Mo₁₅Y₁₆O₄₈Te (P1̄) by hybrid DFT (HSE06) (remark: the magnetic order is undecided) => largest atomic moment 1.60 μB, magnetisation 0.02 T, lead of parallel spins over the best other order -103 meV per magnetic atom